1. orthorhombic Sr<sub>2</sub>SnS<sub>4</sub> (space group Ama2), v<sub>Sr</sub><sup>0</sup> center (8-fold site), 28-atom cell, chemical potentials of the pure elements: r2SCAN defect formation energy 7.91 eV
2. orthorhombic AuCu<sub>2</sub>Sn (010) (space group Cmcm), 9.6 Å thin film: PBE (remark: doubtful) average DOS within approximately ±0.2 eV of the Fermi level 0.372 states/eV per atom
3. WAlAs (space group I4mm), (110) surface, 11.6 Å film: PBE (remark: doubtful: it includes the strain energy of another functional's geometry) surface energy 1.77 J m-2
4. hexagonal AlVC<sub>2</sub> (space group P6<sub>3</sub>mc): PET-OMat-S (machine-learned potential) V/N 11.8 Å³/atom
5. rhombohedral PbCdTe<sub>2</sub> (space group R-3m): LDA (remark: doubtful: the average over energy may be far from the value at the Fermi level itself, and can even change the other way) average DOS within approximately ±0.4 eV of the Fermi level 0.194 states/eV per atom
6. Pb2STe (space group R-3m), Se substituting for S, 1 in 7: r2SCAN (remark: doubtful: it includes the strain energy of another functional's geometry) energy of substitution -0.03 eV
7. hexagonal delafossite copper scandium oxide (11-20), 4.8 Å thin film: PBE calculated band gap 2.04 eV [observed: bulk CuScO2 (phase not stated): optical gap 3.3 eV]
8. orthorhombic ZnSn<sub>2</sub>O<sub>5</sub> (001) (space group Cmcm), 5.2 Å thin film: MACE-MPA-0 (machine-learned potential) surface energy 1.61 J m-2
9. tetragonal zirconium titanate (ZrTiO<sub>4</sub>) (space group I-4m2), (100) slab, 7.8 Å thin film: PBE ionization energy 6.80 eV
10. hexagonal Au<sub>2</sub>InGa<sub>2</sub> (0001) (space group P6<sub>3</sub>/mmc), 19.7 Å thin film: PBE (remark: doubtful) average DOS within approximately ±0.2 eV of the Fermi level 0.414 states/eV per atom
11. Zr2Br3Cl5 (space group P1): PBE+D3(BJ) formation energy from the elements -1.84 eV/atom
12. corundum-type indium sesquioxide (0001) (space group R-3c), 7.3 Å thin film: PBE+D3 E<sub>vac</sub> − E<sub>CBM</sub> 5.12 eV [observed: In2O3 (Ia-3): electron affinity 4.5 eV]